DFT results

Ti5Sn2N3 (space group R-3m), (10-11) surface / DFT-r2SCAN / surface energy 1.39 J/m2
Cu4 Th1 Zn2 (space group I4/mmm) / derived from r2SCAN, and from the RPA on the lowest face (on RPBE's orbitals, with r2SCAN's relaxation) / ratio of shear modulus times atomic spacing to surface energy by the RPA 7.8
B1 Hf1 N3 Zr3 (space group Pm-3m) / DFT-r2SCAN / volume 12.5 Å³/atom
Hf3TiN2 (space group Amm2), (010) surface / DFT-r2SCAN / work function 3.61 eV